DFT results

Crystal	Symmetry	Case	Method	Calculated band gap [eV]
(100) Br2CuLi4N surface	Immm	slab thickness = 9.1 Å	HSE	0.77
BaCa2Au2 intermetallic	I4/mmm	(100) surface plane, slab thickness = 9.6 Å	GGA-PBEsol	0.00
Sc4Cu2ZnAl	R-3m	(11-20) surface, 11.6 Å film	HSE	0.00
ZrTi2In5 intermetallic	I4/mmm	-	HSE	0.00
Na2CdSiSe4	I-42m	(100) surface, 11.2 Å film	vdW-DF3-opt2	1.90
La2O	P4/mmm	(110) surface, 10.2 Å film	BLYP	0.00
RhNi3 intermetallic	I4/mmm	(100) surface plane, slab thickness = 7.1 Å	r²SCAN	0.00
MgPtIn intermetallic	-	thin (110)-oriented layer, approximately 11 Å thick, with Cd on the outermost In sites	TM	0.00